Computed values

1. Be(CN)2 (P-43m): a learned potential, quasi-harmonic to first order, on a structure that the potential relaxed and DFT didn't thermal expansion coefficient along the c axis at 300 K from a machine-learned potential -8.7 ppm/K
2. PdPtCd2 (P4/mmm, #123): r2SCAN meta-GGA mass per unit volume 12.88 g/cm³, decomposition energy (negative if stable) -1 meV atom⁻¹, cohesive energy (E_coh) 3.42 eV atom⁻¹, DOS at the Fermi level 0.22 per eV per atom
3. Li5Al6F4 (P-3m1, #164): r2SCAN+rVV10 majority-minus-minority spin polarisation of the current 0.0 %, RMS Fermi velocity v_F,rms 10.11 10⁵ m/s, ρλ product 15.0 10⁻¹⁶ Ω m², (ρλ)_min (best transport axis) 10.0 10⁻¹⁶ Ω m², maximum directional plasma frequency ω_p,max 7.43 eV
4. MgAuIn (F-43m, #216), wavelength: 633, thickness: 10: DFT (PBE) CIELAB chroma C*_ab 24, flat-surface absorptance averaged over the solar spectrum 24 %, T_vis (10 nm film) 50 %, width of the photon-energy interval showing hyperbolic behaviour 0.00 eV
5. NaTlO2 (R-3m, #166), temperature: 300: Boltzmann equation in PET-MAD (on a structure that the potential relaxed and DFT didn't) phonon MFP at 50% of cumulative κ_L at 300 K from the Boltzmann transport equation with an MLIP 18.5 nm
6. ordered Mg0.2Zn0.8Ag (C2/m, #12): r2SCAN meta-GGA mass per unit volume 8.40 g/cm³, decomposition energy (negative if stable) 37 meV atom⁻¹, cohesive energy (E_coh) 2.25 eV atom⁻¹, DOS at the Fermi level 0.27 per eV per atom
7. hexagonal Pd2Ge: r2SCAN meta-GGA flat-surface absorptance averaged over the solar spectrum 43 %, quasi-static Q_LSPR (−ε_1/ε_2) at 633 nm 0.00, reflectance at 633 nm 54 %, light transmittance τ_v of a layer of thickness 10 nm under daylight illumination 18 %, difference in %R between polarizations (λ = 633 nm) 1 points, ratio of the two largest principal plasma energies (smaller/larger) 0.83
8. NaBe2(BO3)F2 (R32): r2SCAN meta-GGA ε_∞ 2.19, frequency of the lowest-lying optical mode -2 cm⁻¹, maximum phonon frequency ω_max at Γ (with NAC) 1434 cm⁻¹
9. CuGaCl4 (P-42c, #112): r2SCAN+rVV10 mass per unit volume 3.23 g/cm³, decomposition energy (negative if stable) -34 meV atom⁻¹, cohesive energy (E_coh) 3.22 eV atom⁻¹
10. HgW2S4 (P-6m2, #187): r2SCAN+rVV10 formation energy per atom -0.7 eV atom⁻¹
11. Zr2PI2 (P-3m1, #164): r2SCAN+rVV10 mass per unit volume 5.83 g/cm³, decomposition energy (negative if stable) -49 meV atom⁻¹, cohesive energy (E_coh) 5.03 eV atom⁻¹, DOS at the Fermi level 0.23 per eV per atom
12. GaSiAsS (P-6m2): HSE06 hybrid DFT theoretical E_g 1.6 eV